Calculated properties

With rev-vdW-DF2 on r2SCAN+rVV10 geometries, we obtain for the reaction La-O + NH3 → La-NH2 + H-O of one molecule with one La-O bond in amorphous La2Si2O7 (lowest found in a search over such bonds) (remark: the same calculation in r2SCAN+rVV10 missed its lab check on reaction energies; a learned potential made the glass; the search is unsure in glasses with a metal; the attacked bond doesn't fully break) a ΔE_rxn (vs. free molecule + empty glass, negative = favourable) of -0.31 eV.
Calculations on Pbcn-phase Hf0.75Zr0.25O2 with Mg substituting 6.25% of the cations, compensated by O vacancies at 3.12% of O sites (fully relaxed Hf23Zr7Mg2O62 supercell, one special quasi-random structure) with HSE06 on r2SCAN+rVV10 geometries (remark: not checked against measurements) yield a ΔE relative to the polar Pca2_1 phase of 41.5 meV per formula unit.
With LAK on r2SCAN geometries, we obtain for a Ga atom (neighbours O at 1.81, 1.82 and 1.87 Å; nearest metal Ga at 2.80 Å; 1.83 Å from the defect) with the most spin in its sphere at an O vacancy with one H 2.5 Å away (charge 0; as H on metal; the missing O was bonded to 2 Ga and 1 Zn; the metals nearest to the vacant site are Ga at 1.7 Å, Ga at 1.8 Å, Zn at 2.4 Å, Ga at 2.9 Å and Ga at 3.1 Å) in gallium zinc oxide (amorphous, 5 Ga per 1 Zn) (remark: not checked against measurements; a learned potential made the glass; the isotropic part lacks core polarization; this form is never the stable one in HSE06) an isotropic component of the ⁶⁹Ga hyperfine coupling tensor of 1144 MHz, a ⁶⁹Ga hyperfine tensor principal component with the smallest absolute value of 1069 MHz, a principal ⁶⁹Ga HFCC (middle in magnitude) of 1070 MHz and a largest-magnitude principal value of the ⁶⁹Ga hyperfine tensor of 1292 MHz.
Calculations on Nb on Zr's site next to Y on Zr's site in monoclinic ZrO2 [P21/c] (charge +1, spin 1/2, about C1 symmetry, nucleus: O with 2 Zr at 2.17 to 2.19 Å and 1 Y at 2.36 Å, with the most spin) with PBEsol on HSE06 geometries yield an isotropic part of the ¹⁷O hyperfine tensor of -17.6 MHz, an axial component of the ¹⁷O hyperfine tensor, (A∥ − A_iso)/2 of -71.9 MHz, an electric quadrupole interaction constant eQV_zz/h of O-17 of -8.23 MHz and a net unpaired spin inside the atomic Voronoi polyhedron of 0.498 electrons.
With ωB97M-V//ωB97X-D3(BJ), we obtain for the reactant complex of the gas-phase abstraction Ru(EtCp)(dmpd) + F → Ru(cyclo[C(CHCH3)CHCHCHCH])(dmpd) + HF (doublet; dmpd: 2,4-dimethylpentadienyl) (remark: not checked against measurements) a ΔH_298 with respect to the isolated reactants of -241.4 kJ mol⁻¹.
With RPBE on r2SCAN geometries, we obtain for the recoil ejection of H from the surface of initially adsorbate-free Mo(110) slab with H added at an areal density of 3.6 nm⁻² (topmost H, bonded to 3 Mo atoms of the slab, initial velocity along the outward normal, 0.84 nm² supercell, T = 0 K) (remark: the same calculation in r2SCAN missed its lab check on differences between elements' cohesive energies) an energy to remove a neutral H atom to infinity without relaxation of 2.93 eV.
Calculations on the recoil ejection of C from the surface of 4H-SiC(0001):H, one H per outermost Si atom (θ = 25° from the outward normal, φ random over open azimuths, C with 4 C-Si surface bonds sitting 2.10 Å beneath the highest atom, E_R = 19.69 eV, 0.98 nm² cell, T = 0 K, one trajectory) with r2SCAN molecular dynamics yield a maximum restoring force on the C atom of 5.76 eV/Å, a height gained by the carbon atom at the force maximum of 1.68 Å, an ejection angle from the surface normal as the C clears the surface of 25 degrees, an in-plane kinetic energy of C on leaving the surface of 0.11 eV, a total kinetic energy of the slab atoms at the moment the C comes clear of 3.13 eV and a largest displacement of any substrate atom when the carbon atom breaks free of the surface of 0.97 Å.
With PBEsol ΔSCF on r2SCAN geometries, we obtain for the Hf_Si-O_N associate in beta-silicon nitride (charge -3, on the N site with 3 Si at 1.73 to 1.74 Å, atom: Si with 1 O at 1.65 Å and 3 N at 1.75 Å, 1.6 Å from the defect) (remark: such values missed their lab check; the frozen core may make Si's shifts 10 to 20% too large) a Si 2p binding energy shift with respect to the pristine bulk of -1.68 eV.
Calculations on h-BN-like Zn0.67Mg0.33O with 8.33% Sc and 4.17% compensating vacancies on the cation sublattice, constrained to be planar (fully relaxed Zn26Mg16Sc4O48 supercell, one special quasi-random structure) with LDA (remark: not checked against measurements) yield a unit-cell edge length a of 3.420 Å and a c lattice parameter of 4.311 Å.
Calculations on an O atom (bonded to 3 In; 3.11 Å from the defect) at interstitial H (charge -1; as H on metal; nearest metals Zn at 1.6 Å, Zn at 2.2 Å, Zn at 2.7 Å, In at 2.8 Å and Zn at 3.0 Å) in indium zinc oxide (amorphous, 2 In per 1 Zn) with HSE06 on r2SCAN geometries (remark: such values missed their lab check; a learned potential made the glass; usually not the lowest form at this charge; includes a lasting rearrangement of the glass) yield a ¹⁷O C_Q of 5.18 MHz.
With binary-encounter-Bethe (BEB) theory on G0W0 levels//ωB97X-D3(BJ), we obtain for gaseous BMe2(NMe2) (name: (dimethylamino)dimethylborane) (remark: not checked against measurements) a total electron impact ionisation cross-section at 10 eV of 0.0890 Å², a total electron impact ionisation cross-section at 12 eV of 0.493 Å², a total electron impact ionisation cross-section at 15 eV of 1.99 Å², a total electron impact ionisation cross-section at 20 eV of 5.89 Å², a total electron impact ionisation cross-section at 30 eV of 11.5 Å² and a total electron impact ionisation cross-section at 50 eV of 16.1 Å².
With HSE06, we obtain for H interstitial close to the Ge(001)/HfO2 interface (HfO2 on the lower Ge(001) face, interface 2, 5.3 Å into the Ge, bonded to 2 Ge for q = +1, to 1 Ge for q = -1) (remark: one site in one model) a net spin polarization N↑ − N↓ in charge state -1 of 0.00 μB, a minimum bond length at the H atom (H–Ge bond), charge state -1 of 1.649 Å and a q_IAO(H), charge state -1 of -0.17 e.
Calculations on Cd_Ga in monoclinic gallium oxide (6-fold O-coordinated Ga site, mean distance 2.00 Å, total magnetic moment 1 μB for q = 0 and 0 μB for q = -1) with r²SCAN (remark: this method missed its lab check) yield a transition level ε(0/-1) measured from the VBM of 0.48 eV and a transition level ε(0/-1) measured down from the CBM of 2.54 eV.
Calculations on interstitial H in amorphous In-Sn-Zn oxide (In:Sn:Zn = 3:1:2) (charge -1, as a hydroxyl whose O is bonded to Zn at 2.00 Å, Zn at 2.12 Å, In at 2.24 Å, with the next O 2.29 Å from H) with r²SCAN (remark: a learned potential made the glass; this method's wavenumbers just missed their lab check) yield a harmonic wavenumber of the O–H stretching mode of 3620 1/cm, a R_O-H of 0.971 Å and a Bader charge on H of 0.56 e.
With r²SCAN, we obtain for the Sc_Al-V_N associate in w-aluminum nitride (energetically preferred configuration in each charge state) (remark: not checked against measurements) a V_rel (q = -1, E_F = VBM) of 6.0 Å^3, a charge-state -1 relaxation volume, Fermi level pinned to the conduction band edge of -0.8 Å^3, a dE_f/dε_∥ ((001) biaxial strain, tension positive, charge state -1, E_F = E_VBM) of -237 meV/%, a minimum ∂E_form/∂ε over orientations, uniaxial tension along [100] with lateral relaxation, charge state -1, Fermi level at E_v of -113 meV/% and a max ∂E_form/∂ε for [100] uniaxial stress, tension positive, maximum taken over orientations, charge state q = -1, ε_F = VBM of -70 meV/%.
With harmonic transition-state theory on optB88-vdW//rev-vdW-DF2, we obtain for the dissociation of adsorbed Si2H6 into adsorbed SiH3SiH2 and H on the Cl-covered, Si-terminated CoSi2(111) surface (9.9 Cl nm⁻²) (supercell area of 1.12 nm²) (remark: the same calculation in rev-vdW-DF2 missed its lab check on clean surfaces' barriers; the layer has a lower arrangement that the search missed; the surface itself rearranges; the layer rearranges into a higher form than its reference, and a lower one may exist; may include a further rebuilding of the surface; a lower path may have been missed) a log10 of the reactive uptake coefficient at 300 °C, excluding site blocking by the layer of -16.6.
With HSE06 ΔSCF on r2SCAN+rVV10 geometries, we obtain for a Sn atom (bonded to 4 N, and to O of the surface) of intact adsorbed Sn(NMe2)4 on bare MgO(100) (coverage 0.71 per nm²) (remark: its lab check passed, but had no case like this; its calibration, in a metal, may not carry over) a BE(Sn 3d5/2) relative to E_vac of the surface prior to adsorption (single-line experimental calibration) of 491.08 eV.
Calculations on an In atom (bonded to 6 O; 3.89 Å from the defect) at an O vacancy with one H 2.2 Å away (charge -1; as H on metal; the missing O was bonded to 2 Ga and 1 Zn; the metals nearest to the vacant site are Ga at 1.6 Å, Ga at 1.6 Å, Zn at 2.1 Å, Ga at 3.2 Å and Zn at 3.4 Å) in a-InGaZnO4 (cooling rate 3 K/ps) with r²SCAN (remark: such values missed their lab check, which had only other elements; a learned potential made the glass; metals trap two of the electrons, and in HSE06 such forms are almost never as stable as charge +1) yield a ¹¹⁵In NQCC (C_Q) of -191 MHz and a quadrupole asymmetry parameter η of 0.57.
Calculations on a Ge dangling bond (backed by two Ge and one Si) with added Cl near the interface of SiO2 on relaxed Si0.25Ge0.75(001) (distance from interface 2 into the Si0.25Ge0.75: 0.5 Å) with HSE06 (remark: one site in one model; the site was built around H, so may be tight; a lower structure may be missing; not checked against measurements) yield an E_pass (vs. Cl2 molecules, E_F at Si0.25Ge0.75 midgap, exothermic if negative) of -1.97 eV and a passivation reaction energy (negative if exothermic) from HCl, releasing 1/2 H2, Fermi level at mid-gap of Si0.25Ge0.75 of -0.99 eV.
With PBEsol, we obtain for polar orthorhombic Hf0.25Zr0.75O2 (space group 29) with cation-site Mg at 6.25% and compensating O vacancies on 3.12% of the O sublattice (zero stress, single Zr23Hf7Mg2O62 SQS, single domain, axis 1 ∥ long axis, axis 3 ∥ P (fluorite reference)) (remark: not checked against measurements) a stiffness tensor element c11 of 334 GPa, a stiffness tensor element c22 of 364 GPa, a stiffness tensor element c33 of 372 GPa, a stiffness tensor element c23 of 127 GPa, a stiffness tensor element c13 of 106 GPa and a stiffness tensor element c12 of 136 GPa.
Calculations on an O atom (bonded to 2 Ga and 1 Zn; 3.98 Å from the defect) at an O vacancy holding one H (charge +1; as H on metal; the missing O was bonded to 2 Ga and 1 Zn; nearest metals Ga at 1.8 Å, Zn at 2.0 Å, Ga at 3.1 Å, Ga at 3.5 Å and Zn at 3.6 Å) in gallium zinc oxide (amorphous, 1 Ga per 1 Zn) with r²SCAN (remark: such values missed their lab check; a learned potential made the glass) yield a ¹⁷O C_Q of 4.83 MHz and a quadrupole asymmetry parameter η of 0.50.
With ωB97M-V//ωB97X-D3(BJ), we obtain for gaseous Co((CH3)3CNH)(acac) (acac: acetylacetonate) a ground-state spin multiplicity of 4.
Calculations on an O atom (neighbours In at 2.09 Å (which has 5 O), In at 2.11 Å (6 O), In at 2.18 Å (5 O)) in amorphous indium gallium zinc oxide with an atomic ratio of In:Ga:Zn = 1:1:2 (no defects, quench no. 7, restructured to lower energy, spectral broadening 1 eV, energy calibration based on the experimental peak position of ZnO) with LAK with a full core hole on r2SCAN geometries (remark: not checked against measurements; a learned potential made the glass) yield a σ_peak (O K-edge absorption, 1st of 4 peaks) of 1.11 Mb, an O K-edge XANES peak height (absolute cross section, 2nd of 4 peaks) of 0.75 Mb, a maximum cross-section of the 3rd of 4 peaks in the O K-edge absorption spectrum of 0.52 Mb and a maximum cross-section of the 4th of 4 peaks in the O K-edge absorption spectrum of 0.53 Mb.
Calculations on the reaction Ru(cymene)(chd)* → Ru(cyclo[CH2CHCHCHCHCH])(cymene)* + H* on Ru(10-15) precovered with 11.8 H per nm² (1.69 nm² cell, chd: 1,3-cyclohexadiene, cymene: p-cymene) with harmonic transition-state theory on optB88-vdW//rev-vdW-DF2 (remark: the same calculation in rev-vdW-DF2 missed its lab check on clean surfaces' barriers; no saddle, as the path falls straight to the products; may be too fast, as any rise to the separated fragments isn't counted) yield a log10 of the reactive uptake coefficient at 300 °C, excluding site blocking by the layer of 0.0.